Relaxed structures from a DFT study of interstitial O near the interface of amorphous Al2O3 on amorphous InGaZnO4

They can include metastable forms and reference structures, such as a clean host or a free molecule. Learned potentials proposed many of the starting structures, and made any amorphous part.

A periodic cell (Al52Ga20In20O159Zn20, charge -2), relaxed in r2SCAN:
271
Lattice="11 0 0 0 11 0 0 0 25.6374" pbc="T T T"
O 7.549 9.453 0.151
O 0.262 9.869 0.165
Ga 8.276 3.715 0.326
In 2.517 3.878 0.489
O 5.644 7.149 0.605
Zn 6.979 0.233 0.697
Zn 3.551 0.506 0.674
Ga 5.659 5.252 1.035
O 8.938 5.314 1.045
In 9.382 9.039 0.986
O 5.81 3.173 1.139
In 3.521 7.432 1.075
O 1.352 7.682 1.11
In 10.93 6.085 1.21
O 3.805 5.319 1.252
O 2.975 2.122 1.632
O 9.041 2.649 1.636
O 3.291 9.798 1.607
O 0.341 0.9 1.672
Zn 10.947 2.831 1.663
Zn 1.411 9.616 1.795
O 0.918 4.4 2.185
O 5.786 0.263 2.306
O 8.717 10.546 2.363
O 9.607 7.524 2.473
Ga 5.756 2.095 2.576
O 6.366 5.515 2.782
Zn 8.4 5.78 2.935
Ga 10.287 0.241 3.017
O 4.195 7.588 3.076
Ga 2.833 2.052 3.446
O 0.375 9.707 3.452
In 4.219 9.756 3.474
Zn 8.896 2.863 3.61
O 0.973 6.646 3.647
O 7.143 2.072 3.788
O 4.545 2.702 3.813
Zn 4.929 4.619 3.907
Ga 10.693 7.945 3.912
Ga 1.204 4.793 4.04
In 7.261 10.851 4.047
O 9.424 4.616 4.17
O 2.989 0.392 4.316
O 1.514 2.911 4.341
Zn 2.77 7.074 4.277
In 5.961 7.153 4.319
O 6.025 9.208 4.25
O 10.069 1.418 4.357
O 3.155 5.15 4.506
O 7.895 6.851 4.983
O 2.882 8.838 5.096
Zn 1.481 10.183 5.099
O 6.186 4.453 5.41
O 8.566 10.137 5.507
Ga 6.23 2.557 5.583
O 6.001 0.639 5.679
O 10.597 8.137 5.689
In 8.335 4.88 5.948
Zn 3.987 0.796 5.998
Zn 0.673 2.789 6.045
O 0.963 4.967 5.955
O 7.983 2.545 6.227
O 4.895 6.816 6.15
In 9.588 0.763 6.335
O 4.428 2.599 6.535
In 3.019 4.327 6.484
In 8.627 8.225 6.505
O 0.554 10.765 6.645
Zn 0.295 6.596 6.734
In 3.764 8.308 6.971
O 10.263 2.553 7.264
O 4.241 10.368 7.272
Zn 5.756 5.542 7.415
O 9.449 6.343 7.353
O 1.985 2.833 7.524
O 1.672 7.806 7.628
In 6.485 10.847 7.606
O 7.054 8.806 7.756
O 7.437 4.635 7.854
Ga 0.754 9.462 7.916
O 8.468 0.471 8.124
O 4.154 4.636 8.208
In 8.117 2.661 8.38
Ga 4.338 2.679 8.521
O 6.09 1.89 8.573
O 10.115 9.133 8.738
In 0.411 3.093 8.956
Zn 8.638 5.61 9.027
O 4.145 8.42 9.063
Ga 3.912 10.332 9.154
O 5.945 6.27 9.316
O 1.943 9.873 9.322
O 3.51 1.167 9.37
O 9.457 3.857 9.608
Zn 2.233 7.775 9.652
In 6.316 8.259 9.66
O 5.779 10.395 9.773
O 10.983 1.261 9.92
In 9.398 10.973 9.959
O 1.832 3.971 10.143
Zn 1.743 0.603 10.168
Ga 4.647 5.304 10.176
Ga 10.016 7.971 10.222
O 8.369 7.107 10.272
O 4.623 3.432 10.411
Zn 6.101 1.339 10.484
O 0.535 7.015 10.481
O 8.065 1.514 10.58
O 3.211 6.456 10.747
Ga 3.014 3.013 11.281
O 9.758 9.438 11.379
In 9.234 2.868 11.604
In 1.333 5.399 11.653
O 2.261 1.437 11.821
O 3.382 9.362 11.84
Zn 7.509 6.239 11.915
O 5.456 5.948 11.982
Ga 4.254 7.506 11.963
O 5.9 8.522 11.976
O 5.278 1.232 12.227
O 10.963 3.763 12.169
Zn 5.023 10.35 12.329
O 8.154 4.513 12.41
O 2.892 4.247 12.626
O 10.139 1.179 12.857
Ga 0.966 1.312 13.088
Ga 9.797 8.927 13.143
O 8.315 7.722 13.247
Ga 2.296 9.121 13.324
Zn 4.445 4.935 13.387
O 3.28 7.352 13.508
O 0.559 8.262 13.462
Ga 5.951 2.035 13.694
O 0.666 5.579 13.737
Ga 6.703 8.439 13.753
O 7.786 2.188 13.882
Al 0.005 3.987 13.909
O 1.511 10.756 13.925
O 5.896 3.844 14.036
Al 7.783 4.046 14.065
O 6.276 10.192 14.07
O 0.998 2.616 14.377
O 9.498 9.913 14.646
Al 0.677 6.982 14.699
In 9.314 1.044 14.81
O 9.497 3.875 14.866
O 7.482 5.56 15.057
O 3.121 9.236 15.114
O 5.747 7.604 15.22
Al 3.677 7.511 15.318
O 5.315 1.436 15.38
O 4.145 5.696 15.358
Al 1.945 10.439 15.645
O 10.235 7.223 15.664
Al 6.198 10.922 15.664
Al 5.841 5.661 15.825
O 2.01 6.784 15.793
O 3.076 3.395 15.873
Al 8.667 6.468 16.049
Al 1.406 2.531 16.125
Al 2.511 5.057 16.116
Al 9.836 8.961 16.12
O 7.834 0.276 16.248
O 2.242 0.994 16.318
Al 4.601 2.739 16.418
O 0.714 4.263 16.427
O 8.192 8.21 16.382
O 0.489 9.654 16.387
O 10.54 1.867 16.474
Al 9.848 3.573 16.686
O 5.746 4.076 16.786
O 5.543 9.749 16.796
Al 6.506 8.197 16.924
O 8.074 2.785 17.234
O 8.919 5.129 17.216
O 3.991 7.676 17.304
O 6.627 6.37 17.378
Al 7.281 4.296 17.623
O 2.741 10.165 17.725
Al 7.899 1.136 17.783
O 4.3 1.908 17.935
O 2.614 5.218 17.892
Al 4.208 9.319 17.852
O 1.542 2.526 18.121
Al 1.003 9.571 18.091
Al 2.638 1.039 18.159
Al 2.759 6.888 18.334
O 10.28 3.474 18.534
Al 1.124 4.318 18.47
O 10.169 9.067 18.522
O 1.378 7.937 18.571
O 6.487 0.516 18.658
Al 10.883 1.776 18.683
O 6.741 8.486 18.712
O 9.318 0.791 18.768
O 0.09 5.743 18.83
O 0.847 0.172 18.858
Al 7.192 6.768 19.14
Al 9.451 5.024 19.21
O 7.453 4.714 19.335
Al 10.684 7.413 19.255
O 8.926 6.815 19.354
Al 5.115 1.488 19.476
O 4.556 9.334 19.64
Al 9.477 10.27 19.647
Al 6.382 9.949 19.791
O 3.339 0.868 19.901
O 3.453 6.755 19.961
O 1.816 4.261 20.295
O 5.939 6.369 20.345
O 5.983 2.777 20.448
O 0.416 1.877 20.487
O 7.993 10.149 20.513
Al 0.959 0.167 20.735
Al 6.141 4.599 20.769
Al 4.842 7.746 20.753
O 2.059 9.731 20.839
O 5.569 0.328 20.884
O 9.771 4.678 20.936
Al 2.927 5.447 21.014
O 0.11 7.437 20.98
Al 3.748 10.443 20.953
O 10.436 10.317 21.084
Al 1.284 3.014 21.434
O 6.203 8.751 21.462
O 4.351 4.535 21.596
Al 6.586 1.635 21.815
Al 0.063 5.748 21.8
Al 1.663 8.14 21.754
O 3.61 8.252 22.01
O 1.835 6.26 22.148
Al 7.585 9.593 22.139
O 8.251 2.313 22.234
O 7.175 4.828 22.282
Al 8.86 4.175 22.378
O 0.994 0.405 22.549
O 2.669 2.431 22.459
O 0.45 3.973 22.635
O 3.86 10.922 22.754
Al 4.117 3.344 22.895
Al 10.599 10.192 22.874
O 6.974 0.075 23.008
O 9.048 9.039 22.989
O 5.595 2.385 23.111
O 9.769 5.908 23.066
Al 2.46 0.843 23.299
O 0.753 8.799 23.252
O 5.002 6.396 23.548
Al 4.121 7.864 23.63
Al 6.555 5.72 23.691
Al 5.337 10.793 23.741
Al 9.253 7.417 23.751
Al 8.694 1.705 23.858
O 9.978 0.504 24.163
O 9.297 3.516 24.18
O 7.551 7.128 24.173
O 5.329 9.086 24.23
Al 0.076 3.924 24.326
O 4.014 3.423 24.662
O 2.805 7.993 24.758
O 2.145 0.521 24.958
Al 5.688 2.608 25.006
Al 1.017 8.329 24.989
O 6.663 4.565 25.067
O 5.182 0.78 25.213
O 7.494 1.923 25.166
O 0.963 5.135 25.218
O 10.246 7.612 25.203
Al 6.525 8.188 25.181
O 0.564 2.556 25.323
Al 0.428 0.716 25.469

A periodic cell (Al52Ga20In20O159Zn20, charge -2), relaxed in r2SCAN:
271
Lattice="11 0 0 0 11 0 0 0 25.6374" pbc="T T T"
O 7.603 9.501 0.167
O 0.316 9.931 0.243
Ga 8.291 3.741 0.304
In 2.565 3.946 0.476
Zn 6.945 0.272 0.596
O 5.684 7.186 0.623
Zn 3.62 0.522 0.709
Ga 5.684 5.294 1.037
O 8.961 5.335 1.029
In 9.421 9.092 1.037
O 5.867 3.254 1.122
O 1.387 7.722 1.134
In 10.942 6.147 1.153
In 3.575 7.514 1.151
O 3.834 5.378 1.28
O 3.08 2.202 1.623
O 9.088 2.681 1.614
O 0.446 1.007 1.735
Zn 10.989 2.928 1.665
O 3.36 9.843 1.697
Zn 1.489 9.622 1.872
O 5.771 0.374 2.159
O 0.931 4.522 2.177
O 8.859 10.615 2.404
Ga 5.748 2.156 2.534
O 9.64 7.522 2.495
O 6.394 5.535 2.802
Zn 8.426 5.772 2.904
Ga 10.411 0.321 3.064
O 4.189 7.641 3.16
Ga 2.828 2.083 3.424
Zn 8.859 2.856 3.55
O 6.336 9.104 3.544
O 0.392 9.724 3.494
In 4.394 9.899 3.563
O 1.07 6.765 3.737
O 7.139 2.052 3.773
O 4.57 2.746 3.833
In 7.328 10.849 3.926
Zn 4.95 4.698 3.973
Ga 1.309 4.905 4.007
Ga 10.697 7.962 3.951
O 9.337 4.577 4.198
In 6.045 7.23 4.238
O 2.847 0.433 4.27
O 1.536 3.013 4.28
Zn 2.851 7.161 4.428
O 10.064 1.444 4.454
O 3.183 5.191 4.609
O 5.555 0.275 5.126
O 7.91 6.888 5.071
Zn 1.495 10.189 5.12
O 3.01 8.961 5.2
Ga 5.99 2.421 5.428
O 6.231 4.315 5.421
O 10.535 8.15 5.727
O 8.315 10.146 5.67
Zn 0.287 2.897 5.779
O 0.857 4.97 5.894
Zn 3.776 0.651 6.035
In 8.325 4.978 5.966
O 5.016 6.886 6.099
In 9.568 0.666 6.432
O 7.401 1.737 6.405
O 4.34 2.423 6.532
In 2.834 4.1 6.459
Zn 0.276 6.592 6.749
In 8.62 8.219 6.659
O 0.501 10.709 6.655
In 3.852 8.295 7.034
O 9.846 2.724 7.062
In 6.582 10.883 7.223
O 1.599 2.652 7.259
Zn 5.673 5.436 7.326
O 9.422 6.301 7.419
O 4.394 10.381 7.362
O 1.696 7.763 7.602
O 7.389 4.498 7.781
O 6.979 8.855 7.81
Ga 0.737 9.389 7.91
O 4.076 4.518 8.077
O 8.504 0.362 8.244
In 7.996 2.536 8.38
Ga 4.409 2.634 8.528
O 6.04 1.743 8.683
O 10.079 8.995 8.658
In 0.239 3.081 8.8
Zn 8.5 5.518 9.039
O 4.126 8.403 9.096
O 5.891 6.22 9.231
Ga 3.937 10.356 9.213
O 3.412 1.197 9.297
O 1.935 9.849 9.29
O 9.347 3.786 9.603
O 10.907 1.227 9.727
Zn 2.22 7.765 9.664
In 6.256 8.24 9.681
Zn 1.657 0.618 10.041
O 1.727 3.887 10.018
O 5.608 10.322 10.139
In 9.358 10.944 10.074
Ga 4.659 5.287 10.221
Ga 9.972 7.883 10.165
O 8.303 7.056 10.257
O 4.587 3.427 10.359
O 0.507 6.962 10.442
Zn 6.09 1.268 10.572
O 8.026 1.466 10.673
O 3.183 6.415 10.735
Ga 2.947 2.951 11.157
O 9.762 9.35 11.347
In 9.181 2.87 11.62
In 1.301 5.33 11.577
O 2.183 1.388 11.731
O 3.356 9.282 11.836
Zn 7.469 6.249 11.95
O 5.414 5.866 11.964
Ga 4.214 7.45 11.994
O 5.893 8.391 12.038
O 10.923 3.749 12.155
Zn 5.042 10.296 12.197
O 5.197 1.23 12.281
O 8.12 4.52 12.42
O 2.866 4.179 12.519
O 10.136 1.14 12.814
Ga 0.965 1.284 13.067
Ga 9.802 8.877 13.125
O 8.314 7.697 13.26
Ga 2.295 9.107 13.33
Zn 4.381 4.846 13.389
O 0.564 8.242 13.45
O 3.256 7.308 13.538
Ga 5.936 2.015 13.711
O 0.705 5.549 13.707
Ga 6.702 8.428 13.781
O 7.784 2.185 13.877
Al 0.006 3.977 13.894
O 1.517 10.746 13.929
O 5.875 3.828 14.059
Al 7.766 4.04 14.075
O 6.311 10.187 14.066
O 0.992 2.596 14.354
O 9.509 9.902 14.605
Al 0.701 6.95 14.671
In 9.319 1.033 14.788
O 9.498 3.882 14.857
O 7.474 5.551 15.068
O 3.114 9.219 15.12
O 5.75 7.591 15.243
Al 3.67 7.495 15.333
O 5.336 1.427 15.41
O 4.141 5.68 15.361
O 10.243 7.21 15.618
Al 1.946 10.43 15.652
Al 6.221 10.91 15.662
Al 5.835 5.662 15.836
O 2.002 6.77 15.808
O 3.08 3.384 15.864
Al 8.682 6.459 16.032
Al 1.402 2.523 16.11
Al 2.511 5.046 16.125
Al 9.849 8.948 16.067
O 7.86 0.27 16.248
O 2.237 0.989 16.321
Al 4.611 2.739 16.424
O 0.722 4.259 16.417
O 8.213 8.203 16.378
O 0.479 9.654 16.397
O 10.54 1.87 16.454
Al 9.853 3.574 16.68
O 5.748 4.082 16.806
O 5.558 9.745 16.799
Al 6.526 8.196 16.932
O 8.083 2.796 17.231
O 8.936 5.138 17.215
O 3.994 7.675 17.308
O 6.639 6.372 17.391
Al 7.293 4.311 17.627
O 2.745 10.164 17.729
Al 7.918 1.143 17.777
O 4.299 1.913 17.941
O 2.625 5.216 17.899
Al 4.216 9.32 17.851
O 1.546 2.531 18.121
Al 0.999 9.575 18.105
Al 2.641 1.042 18.161
Al 2.766 6.889 18.339
O 10.291 3.483 18.536
Al 1.136 4.321 18.48
O 1.391 7.941 18.578
O 10.198 9.081 18.581
O 6.502 0.529 18.654
Al 10.898 1.789 18.701
O 6.767 8.5 18.716
O 9.334 0.809 18.777
O 0.11 5.752 18.846
O 0.863 0.185 18.869
Al 7.214 6.783 19.146
Al 9.469 5.036 19.217
O 7.477 4.726 19.34
Al 10.703 7.425 19.277
O 8.947 6.825 19.364
Al 5.128 1.501 19.475
O 4.575 9.346 19.643
Al 9.501 10.296 19.67
Al 6.402 9.966 19.79
O 3.345 0.877 19.909
O 3.47 6.777 19.966
O 1.843 4.274 20.3
O 5.96 6.39 20.349
O 6.002 2.797 20.44
O 0.439 1.898 20.498
O 8.009 10.168 20.518
Al 0.986 0.188 20.748
Al 6.163 4.62 20.766
Al 4.861 7.763 20.766
O 2.071 9.742 20.85
O 5.588 0.349 20.885
O 9.793 4.705 20.949
Al 2.944 5.47 21.015
O 0.128 7.46 21.005
Al 3.761 10.453 20.953
O 10.452 10.365 21.112
Al 1.314 3.031 21.442
O 6.222 8.773 21.475
O 4.376 4.567 21.589
Al 6.612 1.662 21.806
Al 0.085 5.771 21.817
Al 1.684 8.162 21.776
O 3.632 8.275 22.029
Al 7.61 9.615 22.145
O 8.28 2.339 22.232
O 1.86 6.28 22.159
O 7.202 4.862 22.278
Al 8.877 4.195 22.38
O 2.7 2.458 22.471
O 1.031 0.436 22.564
O 0.48 3.995 22.637
O 3.876 10.938 22.749
Al 4.145 3.383 22.885
Al 10.63 10.233 22.896
O 7.003 0.107 23.004
O 9.077 9.077 23.001
O 5.627 2.436 23.092
O 9.804 5.941 23.093
Al 2.494 0.871 23.318
O 0.786 8.838 23.284
O 5.033 6.438 23.55
Al 6.589 5.77 23.681
Al 4.155 7.907 23.655
Al 5.358 10.822 23.716
Al 9.29 7.46 23.767
Al 8.734 1.731 23.855
O 10.02 0.538 24.192
O 9.332 3.539 24.177
O 7.585 7.171 24.187
O 5.374 9.127 24.248
Al 0.109 3.953 24.323
O 4.055 3.495 24.65
O 2.858 8.063 24.805
O 2.196 0.562 24.986
Al 5.718 2.672 24.977
O 6.699 4.607 25.043
Al 1.07 8.403 25.027
O 7.518 1.969 25.147
O 5.19 0.844 25.157
O 0.997 5.175 25.198
O 10.278 7.681 25.226
Al 6.57 8.232 25.209
O 0.603 2.602 25.343
Al 0.489 0.764 25.519

A periodic cell (Al52Ga20In20O159Zn20, charge -2), relaxed in r2SCAN:
271
Lattice="11 0 0 0 11 0 0 0 25.6374" pbc="T T T"
O 7.617 9.509 0.166
Ga 8.287 3.763 0.307
O 0.332 9.937 0.26
In 2.58 3.96 0.466
Zn 6.949 0.279 0.593
O 5.704 7.188 0.624
Zn 3.639 0.509 0.724
Ga 5.685 5.3 1.036
In 9.434 9.104 1.048
O 5.874 3.269 1.111
O 8.964 5.349 1.053
In 3.595 7.549 1.149
In 10.948 6.158 1.173
O 1.391 7.729 1.156
O 3.837 5.399 1.265
O 3.103 2.227 1.592
O 9.09 2.692 1.604
Zn 10.991 2.939 1.648
O 0.446 1.023 1.736
O 3.404 9.799 1.663
Zn 1.53 9.648 1.902
O 5.759 0.393 2.137
O 0.925 4.523 2.193
O 8.864 10.64 2.396
Ga 5.747 2.171 2.522
O 9.636 7.538 2.517
O 6.389 5.517 2.81
Zn 8.432 5.794 2.93
Ga 10.421 0.326 3.067
O 4.171 7.62 3.161
Ga 2.827 2.05 3.392
Zn 8.833 2.856 3.53
O 6.295 9.12 3.528
O 0.381 9.723 3.502
In 4.368 9.969 3.628
O 7.13 2.055 3.76
O 4.557 2.723 3.838
O 1.015 6.733 3.803
In 7.318 10.851 3.901
O 2.766 0.358 4.018
Zn 4.946 4.68 3.974
Ga 1.313 4.884 4.018
Ga 10.686 7.99 3.979
O 9.324 4.554 4.232
In 6.005 7.241 4.196
O 1.577 3.007 4.298
Zn 2.817 7.161 4.398
O 10.083 1.454 4.466
O 3.175 5.194 4.612
O 7.878 6.866 5.019
O 5.592 0.272 5.133
Zn 1.572 10.271 5.079
O 2.982 8.937 5.178
Ga 5.859 2.294 5.419
O 6.145 4.248 5.461
O 8.374 10.112 5.595
Zn 0.23 2.869 5.7
O 10.522 8.154 5.768
In 8.21 4.951 5.936
O 0.868 4.893 5.957
O 5.033 6.903 6.098
In 9.559 0.613 6.419
O 7.37 1.747 6.398
In 2.851 4.059 6.423
O 4.278 2.378 6.604
In 8.559 8.207 6.609
Zn 0.224 6.542 6.725
O 0.619 10.738 6.682
In 3.848 8.33 6.986
Zn 2.906 0.972 7.1
O 9.89 2.648 7.086
O 1.622 2.47 7.171
In 6.445 10.916 7.154
Zn 5.639 5.435 7.305
O 9.355 6.292 7.387
O 4.193 10.444 7.369
O 1.681 7.713 7.586
O 6.899 8.891 7.743
O 7.356 4.468 7.79
Ga 0.728 9.325 7.865
O 4.033 4.545 8.086
O 8.46 0.328 8.206
In 7.989 2.506 8.344
Ga 4.481 2.707 8.565
O 10.071 8.997 8.645
O 6.036 1.725 8.718
In 0.232 2.99 8.779
Zn 8.493 5.485 9.02
O 4.128 8.356 9.062
O 3.325 1.196 9.18
O 5.893 6.2 9.222
Ga 3.907 10.279 9.248
O 1.918 9.794 9.294
O 9.339 3.74 9.585
Zn 2.204 7.686 9.593
In 6.254 8.224 9.635
O 10.926 1.158 9.726
O 1.697 3.863 9.96
In 9.348 10.891 10.008
Zn 1.638 0.498 10.148
Ga 9.956 7.865 10.142
O 5.574 10.299 10.136
Ga 4.644 5.3 10.216
O 8.283 7.05 10.225
O 4.562 3.432 10.369
O 0.478 6.919 10.393
Zn 6.132 1.204 10.586
O 8.049 1.402 10.681
O 3.161 6.41 10.729
Ga 2.905 2.962 11.132
O 9.768 9.33 11.326
In 1.262 5.321 11.548
In 9.174 2.839 11.613
O 2.198 1.384 11.736
O 3.351 9.3 11.826
Zn 7.458 6.241 11.928
O 5.396 5.864 11.951
Ga 4.205 7.456 11.977
O 5.887 8.384 12.031
O 10.926 3.718 12.134
Zn 5.046 10.283 12.229
O 5.2 1.218 12.271
O 8.123 4.513 12.396
O 2.839 4.191 12.487
O 10.15 1.141 12.827
Ga 0.973 1.286 13.084
Ga 9.796 8.872 13.106
O 8.309 7.69 13.238
Ga 2.294 9.107 13.328
Zn 4.359 4.843 13.378
O 0.564 8.245 13.433
O 3.255 7.313 13.523
Ga 5.932 2.016 13.7
O 0.664 5.555 13.666
Ga 6.7 8.416 13.773
O 7.781 2.183 13.855
Al -0.001 3.971 13.875
O 1.528 10.747 13.934
O 5.868 3.829 14.031
Al 7.764 4.04 14.055
O 6.303 10.177 14.059
O 1.014 2.614 14.345
Al 0.692 6.944 14.648
O 9.504 9.898 14.585
In 9.314 1.032 14.785
O 9.495 3.873 14.839
O 7.473 5.55 15.048
O 3.115 9.213 15.113
O 5.749 7.587 15.235
O 4.141 5.676 15.347
Al 3.667 7.49 15.324
O 5.335 1.426 15.399
O 10.238 7.207 15.598
Al 1.954 10.425 15.663
Al 6.217 10.907 15.656
Al 5.836 5.662 15.826
O 1.996 6.759 15.778
O 3.084 3.385 15.86
Al 8.678 6.456 16.021
Al 9.849 8.945 16.044
Al 1.403 2.526 16.107
Al 2.508 5.044 16.122
O 7.858 0.267 16.238
O 2.239 0.992 16.316
O 10.543 1.872 16.433
Al 4.612 2.736 16.421
O 0.722 4.261 16.405
O 8.213 8.203 16.364
O 0.472 9.654 16.393
Al 9.855 3.573 16.67
O 5.754 4.079 16.791
O 5.554 9.74 16.79
Al 6.528 8.195 16.925
O 8.086 2.79 17.22
O 8.937 5.133 17.199
O 3.987 7.67 17.297
O 6.644 6.371 17.378
Al 7.298 4.304 17.619
O 2.741 10.158 17.708
Al 7.922 1.138 17.772
Al 4.214 9.315 17.846
O 4.302 1.911 17.937
O 2.623 5.218 17.893
O 1.546 2.534 18.115
Al 0.992 9.573 18.105
Al 2.64 1.041 18.159
Al 2.769 6.888 18.343
O 10.291 3.482 18.529
Al 1.138 4.322 18.483
O 6.505 0.524 18.644
O 1.392 7.938 18.569
O 10.204 9.082 18.593
Al 10.902 1.791 18.708
O 6.77 8.498 18.706
O 9.339 0.808 18.77
O 0.109 5.75 18.842
O 0.871 0.188 18.865
Al 7.216 6.781 19.138
Al 9.47 5.034 19.218
O 7.482 4.723 19.33
Al 10.705 7.424 19.279
O 8.949 6.822 19.356
Al 5.132 1.496 19.472
O 4.575 9.341 19.634
Al 9.504 10.299 19.675
Al 6.403 9.96 19.788
O 3.348 0.869 19.901
O 3.474 6.775 19.966
O 1.846 4.274 20.298
O 5.962 6.386 20.337
O 6.011 2.791 20.432
O 0.445 1.901 20.497
O 8.011 10.169 20.514
Al 0.992 0.19 20.75
Al 6.167 4.617 20.762
Al 4.865 7.758 20.767
O 2.07 9.739 20.845
O 5.589 0.344 20.876
O 9.797 4.706 20.95
Al 2.947 5.47 21.017
O 0.133 7.46 21.005
Al 3.763 10.447 20.953
O 10.454 10.375 21.115
Al 1.319 3.033 21.447
O 6.229 8.769 21.462
O 4.381 4.564 21.576
Al 6.62 1.656 21.805
Al 0.089 5.774 21.822
Al 1.685 8.165 21.785
O 3.637 8.282 22.025
Al 7.613 9.613 22.143
O 8.288 2.338 22.234
O 1.865 6.283 22.158
O 7.206 4.866 22.271
Al 8.879 4.197 22.382
O 2.707 2.46 22.468
O 1.04 0.44 22.563
O 0.488 4.002 22.639
O 3.879 10.939 22.744
Al 4.154 3.385 22.877
Al 10.634 10.24 22.901
O 6.998 0.102 22.994
O 9.082 9.081 22.997
O 5.635 2.439 23.082
O 9.809 5.949 23.094
Al 2.503 0.875 23.323
O 0.786 8.843 23.291
O 5.039 6.442 23.529
Al 6.596 5.779 23.675
Al 4.157 7.906 23.655
Al 5.359 10.821 23.716
Al 9.299 7.469 23.772
Al 8.747 1.742 23.862
O 10.027 0.541 24.193
O 9.337 3.551 24.177
O 7.591 7.182 24.179
O 5.378 9.126 24.247
Al 0.113 3.96 24.326
O 4.068 3.51 24.637
O 2.855 8.052 24.798
O 2.207 0.565 24.989
Al 5.723 2.674 24.97
O 6.713 4.619 25.037
Al 1.076 8.41 25.044
O 5.192 0.851 25.145
O 7.522 1.975 25.142
O 0.994 5.178 25.21
O 10.282 7.689 25.235
Al 6.582 8.24 25.211
O 0.606 2.602 25.334
Al 0.501 0.767 25.525
